Computed values

Formula; Space group; Theory; Shortest Cu–S bond length [angstrom]; Shortest Am–S bond length [angstrom]; Shortest K–S bond length [angstrom]
monoclinic K₂Cu₄Am₄S₉; C2/m; DFT (r2SCAN); 2.32; 2.69; 3.19